Formula, Symmetry, Case, Method, Complex binding energy (positive if bound) for Sr_Hf²⁻ + Hᵢ⁺ ⇌ (Sr_Hf–Hᵢ)⁻ [eV], Complex binding energy (positive if bound) for Sr_Hf²⁻ + Hᵢ⁻ ⇌ (Sr_Hf–Hᵢ)³⁻ [eV]
o-HfO₂, #29, Hᵢ-Sr_Hf pair, hybrid DFT (HSE06), 0.51, 0.36